Calculated properties

| compound | symmetry | functional | remark | result |
|---|---|---|---|---|
| Cs₂AuCl | No. 160 | PBEsol | doubtful | hole effective mass (harmonic mean over directions) 4.971 m0 |
| GaBNP | No. 156 | optB88-vdW | - | hole effective mass (harmonic mean over directions) 0.407 m0 |
| ordered Mg₀.₅Cd₀.₂₅Hg₀.₂₅Se | No. 121 | r2SCAN | - | hole effective mass (harmonic mean over directions) 0.352 m0 |
| Al₃PAsSb | No. 8 | r2SCAN | doubtful | hole effective mass (harmonic mean over directions) 0.408 m0 |
| AgInP₂Se₅S | No. 1 | BEEF-vdW | - | hole effective mass (harmonic mean over directions) 0.965 m0 |
| GaAlBAs₃ | No. 156 | WC | doubtful: the gap is so narrow that the bands may be inverted | hole effective mass (harmonic mean over directions) 0.131 m0 |
| RbTlIn₂Cl₄ | No. 10 | PBEsol | doubtful | hole effective mass (harmonic mean over directions) 0.381 m0 |
| IrPTe | No. 198 | LDA | - | hole effective mass (harmonic mean over directions) 0.340 m0; Voigt–Reuss–Hill shear modulus 112.8 GPa; Hill-averaged Young's modulus 280.9 GPa; elastic modulus C11 381.8 GPa; elastic modulus C12 84.66 GPa |